First-principles data

## Ba2RhNi2 (R-3m), (10-10) surface, 3.7 Å film
PBEsol+SOC results
remark: doubtful: a label or description may not fit the structure that was computed
density of states within about 0.2 eV of the Fermi level: 1.215 states/eV per atom
largest spin moment on one atom: 0.399 μB

## Mg-La-Ag-In compound MgLaAgIn (#216), (110) face, 7.7 Å thick film
optB86b-vdW results
density of states within about 0.2 eV of the Fermi level: 0.603 states/eV per atom

## scandium iridium oxide (ScIrO4) (#14), (010) face, 7.6 Å thick film
r2SCAN+rVV10 results
density of states within about 0.2 eV of the Fermi level: 0.453 states/eV per atom

## titanium ruthenium silicide (TiRu5Si4) (#123), (101) face, 8.6 Å thick film
DFT (PBEsol) results
density of states within about 0.2 eV of the Fermi level: 0.509 states/eV per atom

## Zr-Ta-Al compound ZrTa2Al4 (#139), (101) face, 8.4 Å thick film
DFT-LDA results
density of states within about 0.2 eV of the Fermi level: 0.740 states/eV per atom

## Pd-Ag-Ga compound Pd4Ag3Ga (#139), (100) face, 6.2 Å thick film
r2SCAN meta-GGA results
density of states within about 0.2 eV of the Fermi level: 0.280 states/eV per atom

## barium lanthanum telluride (BaLaTe2) (#166)
rMS-RPBEl results
density of states within about 0.2 eV of the Fermi level: 0.515 states/eV per atom
mean Fermi velocity: 4.955 10⁵ m/s

## Cu-Al compound Cu5Al4 (#139)
r2SCAN meta-GGA results
density of states within about 0.2 eV of the Fermi level: 0.275 states/eV per atom

## Rh-Co-Cu-Al compound Rh2CoCu2Al5 (#38)
HSE06 hybrid DFT results
density of states within about 0.2 eV of the Fermi level: 0.248 states/eV per atom
spin polarisation near the Fermi level: 7.37 %
largest spin moment on one atom: 1.501 μB

## La-Sc-Ga compound LaSc2Ga2 (#139)
r2SCAN+SOC results
density of states within about 0.2 eV of the Fermi level: 0.714 states/eV per atom

## scandium bismuth sulfide (Sc2BiS) (#166), (11-20) face, 3.8 Å thick film
r2SCAN meta-GGA results
density of states within about 0.2 eV of the Fermi level: 0.724 states/eV per atom

## Sc-Au-Ag compound ScAuAg, film, in (110) orientation,, thickness ~7 Å, Cd replacing the outermost Ag atoms
r2SCAN meta-GGA results
density of states within about 0.2 eV of the Fermi level: 0.542 states/eV per atom

## lanthanum gold gallium germanide (La3AuGa3Ge2) (#189), (10-10) face, 18.9 Å thick film
HSE06 hybrid DFT results
density of states within about 0.2 eV of the Fermi level: 0.349 states/eV per atom

## Co-Cu-Al compound Co4CuAl5 (#123), (101) face, 11.1 Å thick film
DFT (PBEsol) results
density of states within about 0.2 eV of the Fermi level: 0.618 states/eV per atom
spin polarisation near the Fermi level: -16.19 %
largest spin moment on one atom: 1.325 μB

## manganese rhodium telluride (MnRhTe), film, in (110) orientation,, approximately 11 Å thick, indexed in the ordered unit cell, with Fe on the outermost Mn sites
DFT (PBEsol) results
density of states within about 0.2 eV of the Fermi level: 0.745 states/eV per atom
spin polarisation near the Fermi level: 3.58 %
largest spin moment on one atom: 3.845 μB

## calcium gallium silicide (Ca2GaSi) (#38)
r2SCAN meta-GGA results
density of states within about 0.2 eV of the Fermi level: 0.290 states/eV per atom
mean Fermi velocity: 4.538 10⁵ m/s

## Ta-Co-Ni compound TaCo2Ni, film, in (0001) orientation,, around 12 Å in thickness, indices relative to the ordered structure's axes
DFT (PBEsol) results
density of states within about 0.2 eV of the Fermi level: 0.877 states/eV per atom
spin polarisation near the Fermi level: -53.80 %
largest spin moment on one atom: 0.836 μB

## vanadium silicide (V7Si) (#139), (100) face, 10.5 Å thick film
BEEF-vdW results
density of states within about 0.2 eV of the Fermi level: 1.353 states/eV per atom

## cobalt nickel indium antimonide (CoNiInSb) (#4), (100) face, 4.9 Å thick film
DFT (PBEsol) results
density of states within about 0.2 eV of the Fermi level: 1.076 states/eV per atom
spin polarisation near the Fermi level: -52.65 %
largest spin moment on one atom: 1.126 μB

## Sr-Ir-In compound SrIr2In2 (#139), (100) face, 6.7 Å thick film
HSE06 hybrid DFT results
density of states within about 0.2 eV of the Fermi level: 0.322 states/eV per atom

## La-Ga-Al compound LaGa4Al (#63), (110) face, 12.9 Å thick film
DFT (PBEsol) results
remark: doubtful
density of states within about 0.2 eV of the Fermi level: 0.381 states/eV per atom

## rhodium silicide (Rh2Si) (#62), (100) face, 8.0 Å thick film
DFT (PBEsol) results
density of states within about 0.2 eV of the Fermi level: 0.735 states/eV per atom

## Ti2CoNiSi2 (Pmc21), (010) surface, 6.9 Å film
DFT (PBEsol) results
density of states within about 0.2 eV of the Fermi level: 0.943 states/eV per atom

## Mo-Al compound MoAl, film, in (100) orientation,, thickness ~8 Å, Ti replacing the outermost Al atoms
vdW-DF-cx results
density of states within about 0.2 eV of the Fermi level: 0.854 states/eV per atom